- (112̄0) hexagonal WRuB₄ surface (P6̄m2), 8.7 Å film: PET-MAD-S 1.6 (machine-learned potential) surface energy γ 3.48 J/m^2
- La3GaSi (P21/m), (010) surface, 9.7 Å film: DFT-PBEsol work function φ 3.16 eV
- Ba2Au (I4/mmm), La substituting for Ba, 1 in 18: HSEsol DOS within ~0.4 eV of E_F 0.749 states/eV per atom
- orthorhombic In₃Al₂N₅ (Imm2), neutral point defect Inᵢ, 30-atom cell: DFT-HSE06 calculated max. energy gap near E_F 0.857 eV, calculated HOMO-LUMO gap 0.000 eV [experiment: Al0.40In0.60N (alloy, P63mc): optical gap 2.3 eV (film, 298 K, apparent gap, high residual carrier concentration, optical transmittance)]
- orthorhombic platinum monosilicide, point defect Mo_{Pt}, 1 in 16: DFT-PBEsol DOS within ~0.4 eV of E_F 0.253 states/eV per atom
- AuAgCuIn3 (C2/m): DFT-PBEsol softest optical mode frequency at q = 0 (negative if unstable) 20.21 cm⁻¹
- tetragonal Sc₂BiO₂ (I4/mmm): DFT-HSE06 (remark: doubtful: it includes the strain energy of another functional's geometry) heat of formation -2.72 eV per atom
- (001) tetragonal Y₂SiSe surface (I4₁/amd), 8.6 Å film: DFT-r2SCAN DOS within ~0.2 eV of E_F 0.112 states/eV per atom